Calculated properties

Ir₂OsO₆ (P4₂/mnm, no. 136) by GGA-PBEsol => bulk modulus 301 GPa
Sn₂Sb₂Te₅ (P-3m1, no. 164) by r2SCAN+rVV10 => bulk modulus 36 GPa
Zn3Be3Se4S2 (P1) by r2SCAN meta-GGA => bulk modulus 76 GPa
Fe3Co2Si2 (P-4m2) by r2SCAN meta-GGA => bulk modulus 193 GPa
Tl₈PbSnTe₆ (I4/m, no. 87) by r2SCAN+rVV10 => bulk modulus 33 GPa
YMn2SnSi (I4mm) by r2SCAN meta-GGA => bulk modulus 77 GPa
Ta₂N (tantalum heminitride) (P-3m1, no. 164) by r2SCAN meta-GGA => bulk modulus 292 GPa [experiment: Ta2N (phase not stated): bulk modulus = 360 GPa]
BaIr₂O₆ (P-31m, no. 162) by r2SCAN meta-GGA => bulk modulus 96 GPa
KNaPdTe₂ (Cmc2₁, no. 36) by r2SCAN+rVV10 => bulk modulus 28 GPa
B₆S (R-3m, no. 166) by r2SCAN+rVV10 => bulk modulus 196 GPa
As₂Se₃ (diarsenic triselenide) (Pnma, no. 62) by r2SCAN+D4 => bulk modulus 23 GPa [experiment: As2Se3 (amorphous): bulk modulus = 14.37 GPa (298 K, adiabatic)]
Au₄O₅Te (I-4m2, no. 119) by r2SCAN meta-GGA => bulk modulus 94 GPa